First-principles data

According to PET-OMat-S+D3(BJ) (machine-learned potential), copper zinc aluminum selenide (CuZnAlSe3) (Cm, #8) has a bulk elastic modulus of 68 GPa.

At the hybrid DFT (HSE06) level, ordered Sc0.25In0.25Al0.5N (C2/m, #12) shows a bulk elastic modulus of 235 GPa.

At the DFT-PBEsol level, CdZn3Te2S2 (Amm2) shows a bulk elastic modulus of 58 GPa.

According to DFT-PBEsol, intermetallic Pd2Ag2Al (I4/mmm, #139) has a bulk elastic modulus of 148 GPa.

According to PET-MAD-S 1.6 (machine-learned potential), rubidium scandium cadmium fluoride (RbScCdF6) (P312, #149) has a bulk elastic modulus of 31 GPa.

According to PET-OMat-S (machine-learned potential), intermetallic YPt2Cu (P4/mmm, #123) has a bulk elastic modulus of 146 GPa.

At the DFT-PBEsol level, barium nickel bromide (BaNiBr6) (R-3m, #166) shows a bulk elastic modulus of 24 GPa.

At the SevenNet-l3i5 (machine-learned potential) level, hafnium zirconium nitride (Hf4ZrN4) (I4/m, #87) shows a bulk elastic modulus of 204 GPa.

At the DFT-PBEsol level, RuTeSe (Pmn21) shows a bulk elastic modulus of 134 GPa.

At the hybrid DFT (HSE06) level, tungsten iridium germanide (WIrGe) (F-43m, #216) shows a bulk elastic modulus of 242 GPa.

According to PET-OMat-S (machine-learned potential), cesium zinc tin telluride (Cs2ZnSnTe4) (I-42m, #121) has a bulk elastic modulus of 14 GPa.

At the PET-MAD-S 1.6 (machine-learned potential) level, Ag2CdSnSe2Te2 (Fmm2, #42) shows a bulk elastic modulus of 44 GPa.

At the DFT (LDA) level, cubic perovskite BaSiO3 shows a bulk elastic modulus of 217 GPa.

At the hybrid DFT (HSE06) level, Ti2MnB6 (R-3m) shows a bulk elastic modulus of 69 GPa.

According to DFT-PBEsol, KCaClBr2 (Cmcm, #63) has a bulk elastic modulus of 22 GPa.

At the DFT-PBEsol level, Ga3BP4 (P-4m2) shows a bulk elastic modulus of 99 GPa.